{"compound": "ScCr2Nb3O12", "space_group": "P2/c, No. 13", "method": "r2SCAN", "calculated density [g cm⁻³]": 5.22, "signed distance to the hull of all other phases (positive above) [meV/atom]": 0, "cohesion energy [eV atom⁻¹]": 6.51}
{"compound": "PdTe3", "space_group": "R-3m, No. 166", "method": "r2SCAN+rVV10", "calculated density [g cm⁻³]": 7.91, "signed distance to the hull of all other phases (positive above) [meV/atom]": 100, "cohesion energy [eV atom⁻¹]": 3.15, "N(EF) [per eV per atom]": 0.55}
{"compound": "TaTe5", "space_group": "Cmcm, No. 63", "method": "rev-vdW-DF2", "calculated density [g cm⁻³]": 7.37, "signed distance to the hull of all other phases (positive above) [meV/atom]": 62, "N(EF) [per eV per atom]": 0.51}
{"compound": "HfZrCl8", "space_group": "I-4m2, No. 119", "method": "r2SCAN+rVV10", "calculated density [g cm⁻³]": 4.12, "signed distance to the hull of all other phases (positive above) [meV/atom]": 84, "cohesion energy [eV atom⁻¹]": 4.40}
{"compound": "CoZn3", "space_group": "P63/mmc, No. 194", "method": "r2SCAN", "calculated density [g cm⁻³]": 8.27, "signed distance to the hull of all other phases (positive above) [meV/atom]": 58, "cohesion energy [eV atom⁻¹]": 2.29, "N(EF) [per eV per atom]": 0.40}
{"compound": "Bi3Ni2TaO9", "space_group": "P21/c, No. 14", "method": "r2SCAN+U", "calculated density [g cm⁻³]": 9.46}
{"compound": "cadmium tin diphosphide chalcopyrite", "experiment": "density = 4.85 g/cm³ (chalcopyrite, 298 K, X-ray)", "method": "r2SCAN+rVV10", "calculated density [g cm⁻³]": 4.82, "signed distance to the hull of all other phases (positive above) [meV/atom]": -31, "cohesion energy [eV atom⁻¹]": 3.14}
{"compound": "RbKAs", "space_group": "R-3m, No. 166", "method": "r2SCAN", "calculated density [g cm⁻³]": 3.05, "signed distance to the hull of all other phases (positive above) [meV/atom]": 39, "cohesion energy [eV atom⁻¹]": 1.95}